[GGA-PBE] HfZrGe2O8 (No. 82), (001) biaxial strain, ε = -4.5%: hole effective mass mh* harmonically averaged over directions = 1.570 m_0, average of the two in-plane principal stresses (tension taken as positive) = -22.43 GPa
[GGA-PBEsol] YGaAl4N6 (No. 8), (100)-plane biaxial strain: +4.5%, cell clamped out of plane: hole effective mass mh* harmonically averaged over directions = 1.579 m_0, total energy per atom referenced to zero strain = 53.86 meV atom⁻¹, average of the two in-plane principal stresses (tension taken as positive) = 15.11 GPa